DFT results

[PET-MAD-S 1.6 (machine-learned potential)] YScN2 [P4/mmm], -0.8% uniaxial strain along [110] (remark: without LO-TO splitting): ω_max(Γ) = 513 1/cm
[r²SCAN] lanthanum diiodide (LaI2), nanosheet (remark: without LO-TO splitting): ω_max(Γ) = 131 1/cm
[MACE-MPA-0 (machine-learned potential)] tungsten disulfide (WS2), nanosheet, uniaxial strain of +1.5% parallel to the shortest primitive vector (remark: without LO-TO splitting): ω_max(Γ) = 417 1/cm
[PBEsol] CdCa3O4 [No. 123] (remark: without LO-TO splitting): ω_max(Γ) = 479 1/cm
[PET-OMat-S (machine-learned potential)] GeBi2S2Te2 [No. 44] (remark: without LO-TO splitting): ω_max(Γ) = 297 1/cm
[PBEsol] hcp rhodium (remark: without LO-TO splitting): ω_max(Γ) = 255 1/cm
[PET-OMat-S (machine-learned potential)] InS, sheet, +0.75% biaxial strain in its plane (remark: without LO-TO splitting): ω_max(Γ) = 271 1/cm
[PBEsol] β-tungsten carbide, under biaxial strain of -1% in the (110) plane (remark: without LO-TO splitting): ω_max(Γ) = 466 1/cm
[MACE-MPA-0 (machine-learned potential)] MnVO3 [R3c] (remark: doubtful: it relaxed to a cell whose proportions differ from the given one's by over 8%; without LO-TO splitting): ω_max(Γ) = 632 1/cm
[PBE] AuInSb2 [No. 160] (remark: without LO-TO splitting): ω_max(Γ) = 154 1/cm
[r²SCAN] Ni2CN [No. 123] (remark: without LO-TO splitting): ω_max(Γ) = 319 1/cm
[r2SCAN+rVV10] CrSe2 [P63/mmc], +2% biaxial strain in the (0001) plane, other dimensions held (remark: without LO-TO splitting): ω_max(Γ) = 398 1/cm